GaN (wurtzite), Gd content 8.33% of cation sites, (0001) film, +3% biaxial strain, one Ga44Gd4N48 SQS by DFT-PBEsol (remark: not checked against measurements) → static k value perpendicular to the c-axis at fixed strain 11.92, static dielectric constant parallel to c at constant strain, ε∥^S 13.13
GaN (wurtzite), Y content 8.33% of cation sites, zero stress, one Ga44Y4N48 special quasirandom structure (SQS) by DFT (r2SCAN) (remark: not checked against measurements) → static k value perpendicular to the c-axis at fixed strain 10.19, static dielectric constant parallel to c at constant strain, ε∥^S 11.67